Computed values

We ran DFT (PBEsol) on Al-terminated θ-CuAl₂(001)/Ta-terminated TaN(0001) (WC type) coincidence interface with Mn on the Cu site (one solute atom per 1.08 nm², matched at 3:15 surface cells, rotated by 15°, TaN strained by 0.1% and -3.7%) (remark: not checked against measurements; an idealized interface, with no sites tried inside the TaN) and found that its energy of the solute at its most stable segregation site minus that on a substitutional site in bulk CuAl₂ is -0.31 eV.
When Mg substituting for Al at the coincidence interface of Al-terminated θ-CuAl2(001) with two sheets of graphene (one solute atom per 1.08 nm², matched at 3:20 surface cells, rotated by 15°, graphene strained by 3.5% and -0.4%) is calculated with r²SCAN+rVV10 (remark: not checked against measurements; an idealized interface, with no sites tried inside the graphene), the energy of the solute at its most stable segregation site minus that on a substitutional site in bulk CuAl₂ is -0.40 eV.